First-principles data

PBE0@PBE predicts that Ga2AlB3P6 (Amm2) has a computed energy gap of 1.96 eV.